Simulation summary

With DFT-r2SCAN, we obtain for rhombohedral GaAlN2 [No. 160] (temperature: 300, grain: 20) a κ_L along c at room temperature (r2SCAN-BTE) of 77.14 W/(m·K). With DFT-r2SCAN, we obtain for Y2ZnS [Cmcm] a calculated VBM–CBM gap of 0.0 eV. Calculations on CsCl-type PdIn with DFT-r2SCAN yield an imaginary part of the interband dielectric function averaged over 800–2500 nm of 1.7, a ⟨σ_abs⟩/V over the 700–1350 nm band for a small sphere in H₂O of 3.6 μm² per μm³ and a ⟨σ_abs⟩/V over the 400–700 nm band for a small sphere in H₂O of 29.3 μm² per μm³. Calculations on hexagonal Re3Os4Pt [No. 187] with DFT-r2SCAN yield a volume per atom of 14 Å³/atom. Calculations on rhombohedral BiGaO2 [No. 166] with r2SCAN, for the best-conducting or the mean polarisation yield a photon energy at which the imaginary part of the interband dielectric function reaches 1 (highest-conductivity polarization or polarization average) of 1.83 eV. Calculations on triclinic SnGe4Si2 [No. 2] with DFT-r2SCAN yield a formation energy of 0.0 eV/atom. Calculations on hexagonal Rh2Ir [No. 194] with DFT-r2SCAN yield a bandwidth of hyperbolic dispersion of 0.00 eV, a chroma C* of 2, a lightness L* of 91, an a* value of -1, a CIELAB b* of 2 and a minimum principal-axis plasma energy ħω_p,min of 6.97 eV. With DFT-r2SCAN, we obtain for trigonal LiCuMn5Te8 [No. 156] (wavelength: 633, thickness: 10) a CIELAB b* of -3, a chroma C* of 3, an integrated solar absorptance A_sol of an optically flat surface of 58 %, a luminous transmittance in daylight (10 nm film) of 52 %, a bandwidth of hyperbolic dispersion of 0.00 eV and a reflectance contrast between polarisations at 633 nm of 1 points. Calculations on Er2CoB6 [P4/mbm] with DFT-r2SCAN (remark: 4f moments left out) yield a magnetic moment of 0.1 μB per atom. Calculations on orthorhombic Cr2Al4SiB2 [No. 65] with DFT-r2SCAN yield a modulus of rigidity (G) of 56 GPa and a Young's modulus of 147 GPa. Calculations on orthorhombic TiW3 [No. 71] with DFT-r2SCAN yield a majority-minus-minority spin polarisation of the current of 0.00 %, a ħω_p (minimum over directions) of 4.84 eV, a plasma frequency maximized over polarization directions of 6.28 eV, a ρλ product of 8.9 10⁻¹⁶ Ω m², a (ρλ)_min (best transport axis) of 7.6 10⁻¹⁶ Ω m² and a ρ × λ (worst-case axis) of 11.7 10⁻¹⁶ Ω m². Calculations on trigonal ZnGe2F6 [No. 147] with DFT-r2SCAN yield a formation energy of -2.3 eV/atom. With DFT-HSE06, we obtain for monoclinic BaCaTaN3 [No. 15] a calculated VBM–CBM gap of 2.6 eV. Calculations on triclinic Mg4HgCd2ZnSb16 [No. 1] with r2SCAN+rVV10 yield a lattice thermal conductivity along the a axis at room temperature from the Boltzmann transport equation with r2SCAN of 1.86 W/(m·K), a b-axis κ_l at room temperature obtained by solving the BTE with the r²SCAN functional of 1.78 W/(m·K), a κ_L along c at room temperature (r2SCAN-BTE) of 2.72 W/(m·K), a thermal-conductivity-weighted median phonon mean free path at room temperature from r2SCAN BTE calculations of 106.8 nm, a direction-averaged phonon thermal conductivity of the isotopically pure crystal at room temperature from the Boltzmann transport equation with r2SCAN of 2.13 W/(m·K) and a relative weight of four-phonon processes in the scattering of heat-conducting phonons at room temperature (r2SCAN Boltzmann transport) of 15.6 %. Calculations on trigonal Sc4Nb5C4N5 [No. 164] with anisotropic Eliashberg theory in PBEsol yield a T_c obtained by solving the anisotropic Eliashberg equations of 10.7 K. Calculations on rhombohedral Ca4TlPb3 [No. 166] with DFT-r2SCAN yield an intermediate-to-maximum principal plasma frequency ratio of 0.99, an integrated solar absorptance A_sol of an optically flat surface of 26 %, a luminous transmittance in daylight (10 nm film) of 55 %, a localised surface plasmon Q factor (−ε_1/ε_2) for 800 nm light of 2.54, a R(800 nm) of 86 % and a reflectance contrast between polarisations at 800 nm of 2 points.